First-principles data

Within r2SCAN, the (10-10) surface of Mg2NiSi (space group P63/mmc) (10.6 Å film) is found to have a work function of 3.47 eV.